First-principles data

compound; symmetry; case; method; remark; result; experimental value
ordered Sn0.5Si0.5; Imm2; -; GGA-PBEsol; -; "G_Hill 27.97 GPa; VRH Young's modulus 71.00 GPa"; -
Ga2Al2SnO8; C2/m; neutral Ga vacancy, 39-atom cell, from the pure elements; GGA-PBEsol; -; E_form 10.19 eV; -
(001)-oriented rock salt InN surface; Fm-3m; film 4.7 angstroms in thickness; PET-OMAD-S (machine-learned potential); -; surface formation energy 0.82 J m⁻²; -
Cu3Al; Pmmn; -; EAM (force field); -; average volume per atom 12.4 A^3/atom; -
HfTiO4; I-4m2; (100) surface, 5.8 Å film; GGA-PBEsol; -; E_vac − E_CBM 4.06 eV; -
ordered Sn0.125Si0.375Ge0.5; P3m1; aluminum replacing tin (Al_{Sn}), substituted fraction x = 1/4; r²SCAN; doubtful: it includes the strain energy of another functional's geometry; substitutional energy -0.42 eV; -
(110)-oriented zinc blende GaP surface; -; film 9.6 angstroms in thickness; r²SCAN; doubtful: it includes the strain energy of another functional's geometry; surface formation energy 0.91 J m⁻²; surface energy 1.9 J/m² (zinc-blende, (110) face)
ordered W0.5Mo0.5S2; Pmmn; sheet, 2L; rev-vdW-DF2; doubtful; CBM effective mass 0.79 m_0; -
(10-10)-oriented TiCoSi surface; P-62m; film 20.6 angstroms in thickness; GGA-PBEsol; -; WF 3.97 eV; -
ordered RhSi0.5Ge0.5; Pmc2_1; -; GGA-PBEsol; -; average volume per atom 14.1 A^3/atom; -
L21 LuAu2In; -; magnesium replacing indium (Mg_{In}), substituted fraction x = 1/8; GGA-PBEsol; -; substitutional energy -0.47 eV; -
(111)-oriented cubic K2PtBr6 surface; Fm-3m; film 17.3 angstroms in thickness; r²SCAN; -; surface formation energy 0.08 J m⁻²; -
(100)-oriented tetragonal LaOCl surface; -; film 8.1 angstroms in thickness; GGA-PBE; -; ionization potential 5.56 eV; -
CsCl-type SiRu; Pm-3m; -; r²SCAN; doubtful; average DOS within approximately ±0.2 eV of the Fermi level 0.105 states/eV per atom; -
PdPTe; Cm; neutral Te-on-Pd antisite, 24-atom cell, from the pure elements; SevenNet-0 (machine-learned potential); -; E_form 1.47 eV; -
ordered HfS1.5Se0.5; P3m1; phosphorus replacing sulfur (P_{S}) (site 1 of 3), substituted fraction x = 1/12; HSE; -; "calculated largest energy gap near the Fermi level 0.823 eV; calculated HOMO-LUMO gap 0.000 eV"; -